Simulation summary

compound	symmetry	method	remark	formation energy per atom [eV/atom]
NbMoSi	P-62m	DFT (PBEsol)	-	-0.60
Pb2Ta2CGe3	Pmm2	MS2	doubtful: it includes the strain energy of another functional's geometry	0.65
Al2GaInAs2Sb2	P2	SCAN+rVV10	-	-0.26
Al3NbTi2	P-3m1	PET-OMAD-S (machine-learned potential)	-	-0.27
In2B3P4As	R3m	vdW-DF-C09	doubtful: it includes the strain energy of another functional's geometry	0.12
W5TiSi4	P4/mmm	BEEF-vdW	-	0.07
VZrHf2N2	Pm	DFT (r2SCAN)	-	-1.22
Pb2GeSi7	R3m	SevenNet-0 (machine-learned potential)	doubtful: it relaxed to a cell whose proportions differ from the given one's by over 8%	0.30
Zn4NiCa	P-6m2	hybrid DFT (HSE06)	doubtful: it includes the strain energy of another functional's geometry	-0.23
AlCuAu4	Cmmm	optB86b-vdW	doubtful: it includes the strain energy of another functional's geometry	-0.21
RhNi3	I4/mmm	PET-OMat-S (machine-learned potential)	-	0.02
Sr3GeO5	P-43m	hybrid DFT (HSE06)	-	-2.60